Computed values

According to r²SCAN, amorphous SiO2/HfO2 with an oxide layer of 75% Lu and 25% Al (remark: a learned potential made the glass) has a ΔVt of -0.116 V, an added thickness of 2.33 angstrom and a relative energy per cation (crystalline oxide = 0) of 0.217 eV. According to r²SCAN, amorphous SiO2/HfO2 with an oxide layer of 75% Sn and 25% Ga (remark: a learned potential made the glass) has a ΔVt of 0.114 V, an added thickness of 2.60 angstrom and a relative energy per cation (crystalline oxide = 0) of 0.683 eV. At the r²SCAN level, an amorphous SiO2–HfO2 dielectric stack incorporating a layer of Al–Bi–O with cation fractions of 75% Al and 25% Bi (remark: a learned potential made the glass) shows a ΔVt of -0.132 V, an added thickness of 2.23 angstrom and a relative energy per cation (crystalline oxide = 0) of 0.135 eV.